First-principles data

Calculations on the P-decorated Σ9 (114)[1-10] symmetric tilt grain boundary in bcc W (1.17 solute atoms per nm²) with RPBE (remark: the same calculation in r2SCAN missed its lab check) yield an impurity segregation energy at its preferred segregation site, relative to its preferred site in bulk tungsten (negative if bound) of -2.75 eV.